{"formula": "Ru (0001), bare", "case": "tricarbonyl(trimethylenemethane)ruthenium adsorbed on a full inhibitor layer of 1,3-diisopropylimidazol-2-ylidene (bound by IiPr → C9H15N2* + ½ H2; 1.9 per nm²), less one molecule per cell,, 1.57 nm² periodic slab model", "xc": "transition-state theory on optB88-vdW//r²SCAN+rVV10", "remark": "not checked against measurements; with estimated vibrations", "Arrhenius activation energy of molecular desorption at 250 °C [eV]": 3.18, "log10 of the molecular desorption rate constant in s⁻¹ at 150 °C": -19.7, "log10 of the molecular desorption rate constant in s⁻¹ at 250 °C": -12.4, "log10 of the molecular desorption rate constant in s⁻¹ at 350 °C": -7.5}
{"formula": "amorphous HfO2 with 6.7 OH per nm²", "case": "reaction O-H* + Hf(OiPr)4 → O-Hf(OiPr)3* + iPrOH (Hf(OiPr)4 = tetraisopropoxohafnium) at a full inhibitor layer of (dimethylamino)trimethylsilane (bound by SiMe3(NMe2) + H* → SiC3H9* + C2H7N; 2.5 per nm²), 1.19 nm² cell, gas at 10 Pa", "xc": "transition-state theory on ωB97M-V//r²SCAN+rVV10", "remark": "not checked against measurements; a surface atom is drawn up, over an unknown barrier; from a constrained structure, not a true saddle; one patch of a glass that a learned potential made; the top may be a constrained point on the way into the layer; with estimated vibrations", "log10(k_rev/s⁻¹) at 250 °C": 9.4, "log10 of the reaction probability at 250 °C": -10.0}
{"formula": "W (110), bare", "case": "reaction Hf(NMe2)4 → C8H23HfN4* + H* (by C-H scission; Hf(NMe2)4 = tetrakis(dimethylamido)hafnium) at a full inhibitor layer of CF3C2H4SH (bound by CF3C2H4SH → C3H4SF3* + ½ H2; 6.1 per nm²), less one molecule per cell,, 1.48 nm² periodic slab model", "xc": "r²SCAN+rVV10", "remark": "the reference layer relaxed to a lower form", "net Bader charge of the reacting W atom at the TS [e]": 0.16, "net Bader charge of the reacting C atom at the TS [e]": 0.56, "net Bader charge of the reacting H atom at the TS [e]": -0.27}
{"formula": "amorphous SiO2 with 4.1 OH/nm²", "case": "reaction O-H* + Co(iPr-amd)2 → O-Co(iPr-amd)* + HiPr-amd (Co(iPr-amd)2 = bis(N,N'-diisopropylacetamidinato)cobalt) at a full inhibitor layer of (dimethylamino)trimethylsilane (bound by SiMe3(NMe2) + H* → SiC3H9* + C2H7N; 2.8 per nm²), less one molecule per cell,, surface cell area 1.45 nm², p = 10 Pa", "xc": "transition-state theory on ωB97M-V//r²SCAN+rVV10", "remark": "not checked against measurements; one patch of a glass that a learned potential made; the slab has a lower form; with estimated vibrations", "log10(net TOF / s⁻¹) at 150 °C, without competing reactions": 1.6, "log10(net TOF / s⁻¹) at 250 °C, without competing reactions": 0.5, "log10(net TOF / s⁻¹) at 350 °C, without competing reactions": -0.4}
{"formula": "F-terminated TiN(111) (a full F monolayer on the sites of the next N layer)", "case": "reaction F* + HfCp(NMe2)3 → NMe2* + Hf(C5H5)F(NMe2)2 (HfCp(NMe2)3 = (cyclopentadienyl)tris(dimethylamido)hafnium), surface cell area 0.93 nm², p = 10 Pa", "xc": "transition-state theory on optB88-vdW//r²SCAN+rVV10", "remark": "not checked against measurements", "−k_B d ln k_des/d(1/T) of the gaseous product at 250 °C [eV]": 0.79, "log10(k_des/s⁻¹) of the gaseous product at 250 °C": 10.9}
{"formula": "bare Cu(110)", "case": "tricarbonyl(trimethylenemethane)ruthenium adsorbed, 1.08 nm² cell", "xc": "r²SCAN+rVV10", "remark": "the adsorbed molecule has a nearly broken bond", "Δμ per cell on adsorption (positive for positive end outward) [e Å]": -0.07, "ΔΦ_ads [eV]": 0.07, "vibrational zero-point term in the adsorption energy [eV]": -0.08, "entropy of adsorption in the harmonic approximation at 250 °C and 1 bar [J/(mol K)]": -206}